Simulation summary

According to r2SCAN+rVV10, K3InAs2 in Ibam has a K 3p PDOS per atom integrated over occupied states of 6.0, a centre of gravity of the occupied K 3p states with respect to the top of the valence band of -14.52 eV, an In 5s PDOS per atom integrated over occupied states of 1.1, a centre of gravity of the occupied In 5s states with respect to the top of the valence band of -5.21 eV, an In 5p PDOS per atom integrated over occupied states of 1.8 and an As 4s PDOS per atom integrated over occupied states of 1.7.

At the DFT (r2SCAN) level, FeCm4OS6 in P63mc shows a Fe 3d PDOS per atom integrated over occupied states of 6.4, a centre of gravity of the occupied Fe 3d states with respect to the top of the valence band of -3.11 eV, a Cm 6d orbital occupancy per atom of 1.4, an occupied Cm 6d band center relative to the VBM of -3.36 eV, a Cm 5f orbital occupancy per atom of 7.1 and an occupied Cm 5f band center relative to the VBM of -2.89 eV.

According to DFT (r2SCAN), CuMgVO4 in Cmcm has an electron DOS effective mass of 7.3 m₀, an effective density of states at the conduction band edge at 300 K of 5e+20 cm⁻³, an energy offset of the second conduction band from the first of 0.22 eV, a m_h* of 3.3 m₀, a valence-band density-of-states effective mass of 7.9 m₀ and an effective density of states at the valence band edge at 300 K of 5.6e+20 cm⁻³.

At the r2SCAN+rVV10 level, Rb3PdBr6 in P21/c shows a Rb 4p PDOS per atom integrated over occupied states of 6.0, a centre of gravity of the occupied Rb 4p states with respect to the top of the valence band of -9.96 eV, a Pd 4d PDOS per atom integrated over occupied states of 8.6, a centre of gravity of the occupied Pd 4d states with respect to the top of the valence band of -3.14 eV, a Br 4p PDOS per atom integrated over occupied states of 5.5 and a centre of gravity of the occupied Br 4p states with respect to the top of the valence band of -1.91 eV.

At the r2SCAN+U level, Na2U2O5F2 in I4/mmm shows a mean Bader basin volume V_Bader of Na of 9.2 Å³, a mean Bader basin volume V_Bader of U of 16.0 Å³, a mean Bader basin volume V_Bader of O of 17.7 Å³ and a mean Bader basin volume V_Bader of F of 18.8 Å³.

According to DFT (r2SCAN), Hf2Rh5GaB2 (hafnium rhodium gallium boride) in P4/mbm has an ε″ (interband, 0.5 eV) of 28, an ε″ (interband, 0.75 eV) of 23, an ε″ (interband, 1 eV) of 21, an ε″ (interband, 1.25 eV) of 19, an ε″ (interband, 1.5 eV) of 22 and an ε″ (interband, 2 eV) of 19.

At the DFT (r2SCAN) level, Rb6Ge2O7 in P21/c shows a bulk modulus B of 38 GPa.

According to DFT (r2SCAN), SrZnSi in P63/mmc has an ε″ (interband, 3 eV) of 8.3 and an ε″ (interband, 5 eV) of 6.9.

According to DFT (r2SCAN), the Pd-In-Sn compound Pd2InSn2 in Pmmn has a bulk resistivity times mean free path along the axis where the product is largest of 22.9 ×10⁻¹⁶ Ω m².

At the r2SCAN+rVV10 level, Sb4Te2Se in R-3m shows a Sb 5s PDOS per atom integrated over occupied states of 1.9, an occupied Sb 5s band center relative to the Fermi level of -9.43 eV, a Sb 5p PDOS per atom integrated over occupied states of 2.9, an occupied Sb 5p band center relative to the Fermi level of -3.92 eV, a Te 5s PDOS per atom integrated over occupied states of 1.9 and an occupied Te 5s band center relative to the Fermi level of -11.79 eV.

At the r2SCAN+rVV10 level, Ca3AuSb (calcium gold antimonide) in P21/m shows a total spin moment (SOC included) of 0.33 μB per formula unit.

According to r2SCAN+rVV10, Y8Si3PTe3 in R-3m has an absorption cross section per particle volume (C_abs/V) for a small sphere immersed in water, 400 to 700 nm of 16 μm²/μm³ and an absorption cross section per particle volume (C_abs/V) for a small sphere immersed in water, 700 to 1350 nm of 6.1 μm²/μm³.